We ran r2SCAN+rVV10 on Cs2Rb2HgSb2 [R-3m] and found that its field gradient Vzz (Cs) is 0.99 ×10²¹ V/m², its field gradient's asymmetry (Cs) is 0.00, its quadrupole coupling size (Cs) is 0.082 MHz, its highest NQR line (Cs) is 0.018 MHz, its field gradient Vzz (Rb) is 5.48 ×10²¹ V/m² and its field gradient's asymmetry (Rb) is 0.00. We ran DFT (r2SCAN) on Hg$_2$LuGd [No. 123] and found that its net magnetic moment is 0.00 μB/atom. When CoLa$_3$Ge$_2$ [No. 62] is calculated with DFT (r2SCAN), the formation energy is -0.70 eV/atom. When Rh$_9$Y$_2$Sr [No. 166] is calculated with DFT (r2SCAN), the interband ε2 (3 eV) is 15 and the interband ε2 (5 eV) is 6.0. We ran DFT (r2SCAN) on Zr2VAlN [P4/mmm] and found that its reflectance (450 nm) is 56 %, its reflectance (550 nm) is 49 %, its reflectance (633 nm) is 52 % and its reflectance (650 nm) is 53 %. When WNi3Rh [P21/m] is calculated with DFT (r2SCAN), the elastic constant (C11) is 418 GPa, the elastic constant (C12) is 186 GPa, the elastic constant (C13) is 208 GPa, the elastic constant (C22) is 453 GPa, the elastic constant (C23) is 175 GPa and the elastic constant (C33) is 404 GPa. We ran hybrid DFT (HSE06) on C$_8$H$_8$N$_2$O$_2$S$_4$Zn [No. 2] and found that its computed band gap is 3.85 eV. When KBrCl2 [P21/c] is calculated with r2SCAN+rVV10, the mean Bader charge (K) is 0.87 e, the mean Bader charge (Br) is 0.10 e and the mean Bader charge (Cl) is -0.49 e.